Calculated properties

With PW6B95-D3(BJ) on a saddle from the learned potential OrbMol-v2, we obtain for the gas-phase formation of Mo(SiH3)Cl3 and SiH3Cl from MoCl4 and Si2H6 by silylation (remark: not checked against measurements; DFT didn't confirm this saddle) a transition-state electronic energy relative to the separated reactants (triplet path) of 81.9 kJ/mol. With PBE0-D3(BJ) on a saddle from the learned potential OrbMol-v2, we obtain for the gas-phase oxidative addition RuCl4 + NH3 → RuH(NH2)Cl4 (remark: not checked against measurements; DFT didn't confirm this saddle; a ground state's spin is unsure) a transition-state electronic energy relative to the separated reactants (triplet path) of 204.6 kJ/mol. With r2SCAN-D4 on a saddle from the learned potential OrbMol-v2, we obtain for the gas-phase oxidative addition TaHCp2 + H2 → TaH3Cp2 (remark: not checked against measurements; DFT didn't confirm this saddle; strong spin-orbit coupling is left out) a transition-state electronic energy relative to the separated reactants (triplet path) of 252.5 kJ/mol. With PBE0-D3(BJ) on a saddle from the learned potential OrbMol-v2, we obtain for the gas-phase ligand exchange RhH(CO)4 + Al(CH3)3 → Rh(CH3)(CO)4 + AlH(CH3)2 (remark: not checked against measurements; DFT didn't confirm this saddle) an Eel(TS) − ΣE_el(isolated reactants) for the singlet path of 165.8 kJ mol⁻¹. With PBE0-D3(BJ) on a saddle from the learned potential OrbMol-v2, we obtain for the gas-phase protolysis Ir(C2H4)2Cp + HCl → Ir(C2H4)2Cl + CpH (remark: not checked against measurements; DFT didn't confirm this saddle) an Eel(TS) − ΣE_el(isolated reactants) for the singlet path of 90.6 kJ mol⁻¹. With r2SCAN-D4 on a saddle from the learned potential OrbMol-v2, we obtain for the gas-phase ligand exchange IrCp(CO)2 + AlH3 → IrH(CO)2 + AlH2Cp (remark: not checked against measurements; DFT didn't confirm this saddle) a relative electronic energy of the singlet TS for step 2 of 2 (separated reactants taken as zero) of -60.2 kJ mol⁻¹. With PBE0-D3(BJ) on a saddle from the learned potential OrbMol-v2, we obtain for gas-phase ligand exchange between RuOF4 and Si2H6 to form RuH(O)F3 and SiH3SiH2F (remark: not checked against measurements; DFT didn't confirm this saddle) an Eel(TS) − ΣE_el(isolated reactants) for the singlet path of 21.1 kJ mol⁻¹. With PW6B95-D3(BJ) on a saddle from the learned potential OrbMol-v2, we obtain for the bimolecular oxidative-addition reaction between CuCl(g) and H2O(g) producing CuH(OH)Cl(g) (remark: not checked against measurements; DFT didn't confirm this saddle) an Eel(TS) − ΣE_el(isolated reactants) for the singlet path of 128.7 kJ mol⁻¹. With ωB97M-V on a saddle from the learned potential OrbMol-v2, we obtain for the bimolecular oxidative-addition reaction between Ru(C6H6)(g) and CH3CH2I(g) producing Ru(C2H5)(C6H6)I(g) (remark: not checked against measurements; DFT didn't confirm this saddle; backside and radical paths weren't searched) an Eel(TS) − ΣE_el(isolated reactants) for the singlet path of -22.7 kJ mol⁻¹ and a transition-state electronic energy relative to the separated reactants (triplet path) of -21.9 kJ/mol. With PW6B95-D3(BJ) on a saddle from the learned potential OrbMol-v2, we obtain for the gas-phase ligand exchange Ru(Me-amd)2(CO)2 + AlH3 → RuH(Me-amd)(CO)2 + AlH2(Me-amd) (Me-amd: N,N'-dimethylacetamidinate) (remark: not checked against measurements; DFT didn't confirm this saddle) a relative electronic energy of the singlet TS for step 2 of 2 (separated reactants taken as zero) of -214.1 kJ mol⁻¹. Calculations on the gas-phase oxidative addition MoBr4 + NH3 → MoH(NH2)Br4 with PBE0-D3(BJ) on a saddle from the learned potential OrbMol-v2 (remark: not checked against measurements; DFT didn't confirm this saddle) yield a transition-state electronic energy relative to the separated reactants (triplet path) of 200.4 kJ/mol. Calculations on the gas-phase protolysis Ni(CH2CHCH2)Cp + HCl → Ni(CH2CHCH2)Cl + CpH with ωB97M-V on a saddle from the learned potential OrbMol-v2 (remark: not checked against measurements; DFT didn't confirm this saddle) yield an Eel(TS) − ΣE_el(isolated reactants) for the singlet path of 63.1 kJ mol⁻¹. Calculations on the gas-phase oxidative addition Ir(CH2CHCH2)(CO)2 + H2 → IrH2(CH2CHCH2)(CO)2 with ωB97M-V on a saddle from the learned potential OrbMol-v2 (remark: not checked against measurements; DFT didn't confirm this saddle) yield a relative electronic energy of the singlet TS for step 2 of 2 (separated reactants taken as zero) of 12.0 kJ mol⁻¹. Calculations on the gas-phase abstraction Al(CH3)3 + Cl → Al(CH2)(CH3)2 + HCl with PBE0-D3(BJ) on a saddle from the learned potential OrbMol-v2 (remark: not checked against measurements; DFT didn't confirm this saddle) yield an E_elec(TS) − E_elec(separated reactants) on the doublet surface of -47.6 kJ mol⁻¹. Calculations on the gas-phase addition of HCl to CrO2Cl2 to form CrO(OH)Cl3 with r2SCAN-D4 on a saddle from the learned potential OrbMol-v2 (remark: not checked against measurements; DFT didn't confirm this saddle) yield an Eel(TS) − ΣE_el(isolated reactants) for the singlet path of 93.9 kJ mol⁻¹. Calculations on the gas-phase protolysis Ru(C2H5)Cp(CO)2 + HCl → RuCpCl(CO)2 + C2H6 with PBE0-D3(BJ) on a saddle from the learned potential OrbMol-v2 (remark: not checked against measurements; DFT didn't confirm this saddle) yield a relative electronic energy of the singlet TS for step 2 of 2 (separated reactants taken as zero) of 59.9 kJ mol⁻¹. With PW6B95-D3(BJ) on a saddle from the learned potential OrbMol-v2, we obtain for the gas-phase oxidative addition RhCp + CH4 → RhH(CH3)Cp (remark: not checked against measurements; DFT didn't confirm this saddle) a transition-state electronic energy relative to the separated reactants (triplet path, step 1 of 2) of 246.0 kJ/mol. With ωB97M-V on a saddle from the learned potential OrbMol-v2, we obtain for the gas-phase oxidative addition Ru(cymene) + H2 → RuH2(cymene) (cymene: p-cymene) (remark: not checked against measurements; DFT didn't confirm this saddle) a transition-state electronic energy relative to the separated reactants (triplet path, step 1 of 2) of -11.2 kJ/mol. Calculations on vapor-phase SiF2 insertion into a bond of HfCl4 producing Hf(SiClF2)Cl3 with PBE0-D3(BJ) on a saddle from the learned potential OrbMol-v2 (remark: not checked against measurements; DFT didn't confirm this saddle) yield a relative electronic energy of the singlet TS for step 2 of 2 (separated reactants taken as zero) of -42.4 kJ mol⁻¹. Calculations on the gas-phase abstraction Ir(MeCp)(chd) + Cl → Ir(cyclo[C(CH2)CHCHCHCH])(chd) + HCl (chd: 1,3-cyclohexadiene) with PBE0-D3(BJ) on a saddle from the learned potential OrbMol-v2 (remark: not checked against measurements; DFT didn't confirm this saddle) yield an E_elec(TS) − E_elec(separated reactants) on the doublet surface of -55.4 kJ mol⁻¹. Calculations on the gas-phase addition of NH3 to WO2Cl2 to form W(NH2O)(OH)Cl2 with ωB97M-V on a saddle from the learned potential OrbMol-v2 (remark: not checked against measurements; DFT didn't confirm this saddle; strong spin-orbit coupling is left out) yield a relative electronic energy of the singlet TS for step 1 of 2 (separated reactants taken as zero) of 367.1 kJ mol⁻¹. With r2SCAN-D4 on a saddle from the learned potential OrbMol-v2, we obtain for gas-phase ligand exchange between Rh(CH2CHCH2)(CO)2 and Zn(C2H5)2 to form Rh(C2H5)(CO)2 and Zn(CH2CHCH2)(C2H5) (remark: not checked against measurements; DFT didn't confirm this saddle) an Eel(TS) − ΣE_el(isolated reactants) for the singlet path of 0.2 kJ mol⁻¹. With PBE0-D3(BJ) on a saddle from the learned potential OrbMol-v2, we obtain for the gas-phase ligand exchange Rh(hfac)(CO)2 + Al(CH3)3 → Rh(CH3)(CO)2 + Al(hfac)(CH3)2 (hfac: hexafluoroacetylacetonate) (remark: not checked against measurements; DFT didn't confirm this saddle) a relative electronic energy of the singlet TS for step 2 of 2 (separated reactants taken as zero) of -76.0 kJ mol⁻¹. With r2SCAN-D4 on a saddle from the learned potential OrbMol-v2, we obtain for the gas-phase reaction RuO4 + Si(OH)3(Si(OH)3) → RuO2(OSi(OH)3)2 (second reactant: a molecular model of an oxygen vacancy, which is an Si-Si bond; surface modeled: silica) (remark: not checked against measurements; DFT didn't confirm this saddle) an Eel(TS) − ΣE_el(isolated reactants) for the singlet path of -6.4 kJ mol⁻¹.